{"compound": "Au2Cs3I", "space_group": "P4/mmm", "method": "DFT (PBEsol)", "formation enthalpy [eV/atom]": -0.7}
{"compound": "AlC2W2Zr3", "space_group": "P3m1", "method": "DFT-LDA", "remark": "doubtful: it includes the strain energy of another functional's geometry", "formation enthalpy [eV/atom]": -0.2}
{"compound": "Zr5In3", "space_group": "Cmmm", "method": "HSE06 hybrid DFT", "formation enthalpy [eV/atom]": -0.3}
{"compound": "Sc4InSnC2", "space_group": "P-6m2", "method": "r2SCAN-L", "formation enthalpy [eV/atom]": -0.7}
{"compound": "Hf3S4Se2", "space_group": "P31m", "method": "rev-vdW-DF2", "formation enthalpy [eV/atom]": -1.7}
{"compound": "ordered In0.5Ga0.5As0.25P0.75", "space_group": "Pmm2", "method": "HSE06 hybrid DFT", "formation enthalpy [eV/atom]": -0.4}
{"compound": "Cl2HLa", "space_group": "R3m", "method": "r2SCAN+D3(BJ)", "formation enthalpy [eV/atom]": -2.2}
{"compound": "AsAuKRb", "space_group": "Ama2", "method": "r2SCAN meta-GGA", "formation enthalpy [eV/atom]": -0.6}